intermetallic Zr2Zn (space group I4/mmm, No. 139) by PBEsol -> mass per unit volume 6.97 g/cm^3, DOS(EF) 1.17 per eV per atom
KTeSe (space group I-42d, No. 122) by r²SCAN+rVV10 -> mass per unit volume 3.89 g/cm^3, cohesive energy of the solid 2.82 eV/atom
Ag3IrTa2S6 (silver iridium tantalum sulfide) (space group R-3m, No. 166) by r²SCAN+rVV10 -> mass per unit volume 7.82 g/cm^3, energy relative to competing phases 68 meV per atom, cohesive energy of the solid 5.05 eV/atom
hcp Ga by r2SCAN -> mass per unit volume 6.44 g/cm^3, cohesive energy of the solid 2.68 eV/atom, DOS(EF) 0.38 per eV per atom [observed: Ga (Cmce): density 5.94 g/cm³, cohesive energy 272 kJ/mol]
Ca2Mg(BO3)2 (space group R-3m, No. 166) by r2SCAN -> mass per unit volume 3.18 g/cm^3, cohesive energy of the solid 6.21 eV/atom
ZrCl (zirconium chloride) (space group P-3m1, No. 164) by r²SCAN+rVV10 -> mass per unit volume 4.75 g/cm^3, energy relative to competing phases 74 meV per atom, cohesive energy of the solid 5.16 eV/atom, DOS(EF) 0.40 per eV per atom
LiLa4AgO8 (lithium lanthanum silver oxide) (space group Cmmm, No. 65) by r2SCAN -> mass per unit volume 6.43 g/cm^3, energy relative to competing phases -20 meV per atom, cohesive energy of the solid 6.00 eV/atom
intermetallic La2ZnAl3 (space group R-3m, No. 166) by r²SCAN+rVV10 -> mass per unit volume 5.41 g/cm^3, energy relative to competing phases 2 meV per atom, cohesive energy of the solid 4.07 eV/atom, DOS(EF) 0.46 per eV per atom